Calculated properties

Calculations on TiNbTa2Si8 (C222) (2 + 2 superlattice) with GGA-PBE yield an average distance between Nb and its 14 nearest neighbours of 2.872 Å.